formula	space group	system	experiment	method	result
ordered CdS0.5Te0.5	P3m1, trigonal	-	-	DFT-PBEsol	unit-cell parameter a 4.346 angstrom; c lattice constant 7.142 angstrom; mass per unit volume 5.465 g/cm3; average nearest-neighbor distance 2.596 angstrom; minimum first-shell coordination distance d_min of Te 2.754 angstrom; longest center-to-vertex distance in the Te coordination polyhedron 2.813 angstrom
TiNbO4	I-4m2, tetragonal	-	-	DFT-r2SCAN	unit-cell parameter a 3.906 angstrom; c lattice constant 9.759 angstrom; mass per unit volume 4.569 g/cm3; average nearest-neighbor distance 1.997 angstrom; minimum first-shell coordination distance d_min of Ti 2.000 angstrom; longest center-to-vertex distance in the Ti coordination polyhedron 2.031 angstrom
ordered W0.5Mo0.5STe	P3m1, trigonal	at 6 GPa	-	rev-vdW-DF2	unit-cell parameter a 3.284 angstrom; c lattice constant 12.55 angstrom; mass per unit volume 8.483 g/cm3; average nearest-neighbor distance 2.508 angstrom; minimum first-shell coordination distance d_min of W 2.415 angstrom; longest center-to-vertex distance in the W coordination polyhedron 2.704 angstrom
CaFeOS	Cmc21	-	-	DFT-PBE	unit-cell parameter a 3.746 angstrom; b 6.515 angstrom; c lattice constant 11.09 angstrom; mass per unit volume 3.535 g/cm3; average nearest-neighbor distance 2.080 angstrom; minimum first-shell coordination distance d_min of S 2.270 angstrom
BiSbTe3	-	two-dimensional crystal, -1.5% uniaxial strain in its plane, at right angles to a shortest lattice vector	-	DFT-PBEsol	unit-cell parameter a 4.294 angstrom; b 7.326 angstrom; average nearest-neighbor distance 3.013 angstrom; geometric thickness (center to center of the outermost atoms) 7.506 angstrom; minimum first-shell coordination distance d_min of Te 2.945 angstrom; longest center-to-vertex distance in the Te coordination polyhedron 3.197 angstrom
ordered TiNiGe0.5Si1.5	Pm, monoclinic	-	-	DFT-PBE	unit-cell parameter a 5.911 angstrom; b 2.904 angstrom; c lattice constant 6.576 angstrom; mass per unit volume 5.442 g/cm3; average nearest-neighbor distance 2.417 angstrom; β angle of the conventional unit cell 90.42 deg
ordered Ge0.25Si0.75O2	C2, monoclinic	+1.2% biaxial strain in the (001) plane	-	DFT-r2SCAN	unit-cell parameter a 7.153 angstrom; b 7.148 angstrom; c lattice constant 6.945 angstrom; mass per unit volume 2.665 g/cm3; average nearest-neighbor distance 1.626 angstrom; minimum first-shell coordination distance d_min of O 1.611 angstrom
ordered Sn0.5Ge0.5O2	Cmmm, orthorhombic	-1.2% uniaxial strain along [010]	-	DFT-PBEsol	unit-cell parameter a 6.446 angstrom; b 6.481 angstrom; c lattice constant 3.066 angstrom; mass per unit volume 6.621 g/cm3; average nearest-neighbor distance 1.929 angstrom; minimum first-shell coordination distance d_min of Ge 1.887 angstrom
DyCrTeO6	P-31c, trigonal	-	-	PBE+U	unit-cell parameter a 5.187 angstrom; c lattice constant 9.804 angstrom
ordered Ga0.75Al0.25P0.25As0.75	Amm2, orthorhombic	-0.8% uniaxial strain along [010]	-	DFT-PBE	unit-cell parameter a 4.023 angstrom; b 7.975 angstrom; c lattice constant 11.39 angstrom; mass per unit volume 4.469 g/cm3; average nearest-neighbor distance 2.432 angstrom; minimum first-shell coordination distance d_min of Al 2.450 angstrom
Ge4Si5C3	P3m1	-	-	r²SCAN+D3(BJ)	unit-cell parameter a 3.640 angstrom; c lattice constant 17.57 angstrom; mass per unit volume 3.845 g/cm3; average nearest-neighbor distance 2.090 angstrom; minimum first-shell coordination distance d_min of Ge 1.992 angstrom; longest center-to-vertex distance in the Ge coordination polyhedron 2.408 angstrom
Hf2CN	R-3m	+1% biaxial strain in the (0001) plane	-	DFT-PBEsol	unit-cell parameter a 3.251 angstrom; c lattice constant 15.67 angstrom; mass per unit volume 13.30 g/cm3; average nearest-neighbor distance 2.282 angstrom; minimum first-shell coordination distance d_min of C 2.278 angstrom; longest center-to-vertex distance in the C coordination polyhedron 2.278 angstrom
ScTaSe2Te2	P3m1, trigonal	-	-	PBE+D3(BJ)	unit-cell parameter a 3.558 angstrom; c lattice constant 13.55 angstrom; mass per unit volume 7.143 g/cm3; average nearest-neighbor distance 2.699 angstrom; minimum first-shell coordination distance d_min of Sc 2.570 angstrom; longest center-to-vertex distance in the Sc coordination polyhedron 2.570 angstrom
GaIn3O6	Pm	+1% uniaxial strain along [100]	-	DFT-PBEsol	unit-cell parameter a 5.972 angstrom; b 3.383 angstrom; c lattice constant 6.506 angstrom; mass per unit volume 6.770 g/cm3; average nearest-neighbor distance 2.034 angstrom; minimum first-shell coordination distance d_min of O 1.859 angstrom
ordered Ge0.2Si0.8	Cm, monoclinic	-0.5% biaxial strain in the (100) plane	-	DFT-PBE	unit-cell parameter a 12.96 angstrom; b 3.892 angstrom; c lattice constant 9.525 angstrom; mass per unit volume 2.930 g/cm3; average nearest-neighbor distance 2.373 angstrom; minimum first-shell coordination distance d_min of Ge 2.409 angstrom
ordered In0.5Ga0.5As0.75Sb0.25	Pm, monoclinic	-	-	DFT-PBEsol	unit-cell parameter a 5.965 angstrom; b 4.218 angstrom; c lattice constant 8.505 angstrom; mass per unit volume 5.553 g/cm3; average nearest-neighbor distance 2.528 angstrom; β angle of the conventional unit cell 90.09 deg
SnPtS2Se2	-	two-dimensional crystal, +2% uniaxial strain in its plane, at right angles to a shortest lattice vector	-	DFT-r2SCAN	unit-cell parameter a 3.675 angstrom; b 6.495 angstrom; average nearest-neighbor distance 2.483 angstrom; geometric thickness (center to center of the outermost atoms) 2.867 angstrom; minimum first-shell coordination distance d_min of Se 2.503 angstrom; longest center-to-vertex distance in the Se coordination polyhedron 2.707 angstrom
ordered AlAs0.25Sb0.75	Cm, monoclinic	+0.75% biaxial strain in the (010) plane	-	DFT-PBEsol	unit-cell parameter a 14.28 angstrom; b 4.259 angstrom; c lattice constant 7.457 angstrom; mass per unit volume 4.077 g/cm3; average nearest-neighbor distance 2.579 angstrom; minimum first-shell coordination distance d_min of Al 2.488 angstrom
Ga2AlAs3	P3m1, trigonal	-1.5% biaxial strain in the (0001) plane	-	DFT-PBEsol	unit-cell parameter a 3.963 angstrom; c lattice constant 9.924 angstrom; mass per unit volume 4.812 g/cm3; average nearest-neighbor distance 2.440 angstrom; minimum first-shell coordination distance d_min of Al 2.437 angstrom; longest center-to-vertex distance in the Al coordination polyhedron 2.460 angstrom
RuCoAl2	Fm-3m	-	-	DFT-PBE	unit-cell parameter a 5.869 angstrom; mass per unit volume 7.029 g/cm3; average nearest-neighbor distance 2.541 angstrom
B20 CoSi	P213	-	a = 4.447 Å (FeSi type (B20), X-ray diffraction), density 6.5 g/cm³ (B20)	DFT-PBEsol	unit-cell parameter a 4.386 angstrom; mass per unit volume 6.849 g/cm3; average nearest-neighbor distance 2.298 angstrom; shortest Co–X distance (X any atom) 2.298 angstrom
ScAl3N4	P3m1	-	-	DFT-PBEsol	unit-cell parameter a 3.199 angstrom; c lattice constant 10.25 angstrom; mass per unit volume 3.325 g/cm3; average nearest-neighbor distance 1.916 angstrom; minimum first-shell coordination distance d_min of Al 1.888 angstrom; longest center-to-vertex distance in the Al coordination polyhedron 1.930 angstrom
TaVS5	Pm, monoclinic	at 2.5 GPa	-	DFT (LDA)	unit-cell parameter a 4.516 angstrom; b 3.983 angstrom; c lattice constant 7.247 angstrom; mass per unit volume 5.002 g/cm3; average nearest-neighbor distance 2.264 angstrom; minimum first-shell coordination distance d_min of S 2.191 angstrom
GeBi2Te4	I-4m2, tetragonal	-	GeBi2Te4 (trigonal, R-3m): density 7.512 g/cm³ (calculated from X-ray cell)	DFT-PBE	unit-cell parameter a 6.243 angstrom; c lattice constant 12.29 angstrom; mass per unit volume 6.939 g/cm3; average nearest-neighbor distance 3.063 angstrom